Computed values

Compound; Symmetry; Case; Theory; Remark; Result
ScSi2NbO8; I-4m2; -3.6% biaxial (110) strain at constant perpendicular cell length; MACE-MPA-0 (machine-learned potential); -; "energy relative to the unstrained cell 46.27 meV/atom; mean in-plane stress, positive in tension -20.50 GPa"
ordered Ge0.25Si0.75; P2/m; -2.4% biaxial (100) strain at constant perpendicular cell length; r2SCAN; -; "energy relative to the unstrained cell 18.68 meV/atom; mean in-plane stress, positive in tension -6.311 GPa"
ordered PbS0.125Se0.875; Amm2; +2% strain along the [100] axis, no transverse cell relaxation; rev-vdW-DF2; doubtful; energy relative to the unstrained cell 4.189 meV/atom
YSc4N5; Immm; +1.6% (001) biaxial strain; PBEsol; -; "energy relative to the unstrained cell 8.086 meV/atom; mean in-plane stress, positive in tension 6.901 GPa"
MgZn3O4; P3m1; +1% biaxial strain in the (0001) plane; rigid-ion Morse (force field); -; "energy relative to the unstrained cell 1.157 meV/atom; mean in-plane stress, positive in tension 1.541 GPa"
M'-YTaO4; P2/c; +2% uniaxial strain along [010], other dimensions held; PET-OMat-S (machine-learned potential); -; "energy relative to the unstrained cell 1.987 meV/atom; uniaxial stress, positive in tension 2.379 GPa"
HfNiSi; F-43m; -0.75% biaxial strain in the (001) plane; PW91; -; "energy relative to the unstrained cell 1.709 meV/atom; mean in-plane stress, positive in tension -2.282 GPa"
AlPO4 (aluminum orthophosphate); P21; -3% (010) biaxial strain; LDA; -; "energy relative to the unstrained cell 4.785 meV/atom; mean in-plane stress, positive in tension -1.950 GPa"
ordered Ba0.5Sr0.5MnO3; P-6m2; under uniaxial strain of -1.2% in the [1-100] direction; MACE-MPA-0 (machine-learned potential); not the ground state; "energy relative to the unstrained cell 0.842 meV/atom; uniaxial stress, positive in tension -1.643 GPa"
ordered Mo0.875W0.125; Im-3m; under uniaxial strain of -2% in the [001] direction; MACE-MPA-0 (machine-learned potential); -; "energy relative to the unstrained cell 8.236 meV/atom; uniaxial stress, positive in tension -8.330 GPa"
Zr3CN; R-3; -3% biaxial strain in the (0001) plane; PET-OMat-S (machine-learned potential); -; "energy relative to the unstrained cell 29.65 meV/atom; mean in-plane stress, positive in tension -11.08 GPa"
Si2GeO6; C2; +1.6% (001) biaxial strain; PBEsol; -; "energy relative to the unstrained cell 1.216 meV/atom; mean in-plane stress, positive in tension 1.154 GPa"
MgSnO3 (magnesium metastannate); R3m; +1% (0001) biaxial strain; rev-vdW-DF2; -; "energy relative to the unstrained cell 2.909 meV/atom; mean in-plane stress, positive in tension 3.383 GPa"
CoPt2NiSi4; Pm; -3% biaxial (010) strain at constant perpendicular cell length; rev-vdW-DF2; -; "energy relative to the unstrained cell 32.83 meV/atom; mean in-plane stress, positive in tension -13.95 GPa"
Ga4TeSeS2; Fmm2; -0.5% uniaxial strain along [001]; r2SCAN; -; "energy relative to the unstrained cell 0.108 meV/atom; uniaxial stress, positive in tension -0.131 GPa"
HfZr2N3; C2/m; +2.25% shear strain between [100] and [010]; PET-OMat-S (machine-learned potential); -; "energy relative to the unstrained cell 2.467 meV/atom; shear stress 2.948 GPa"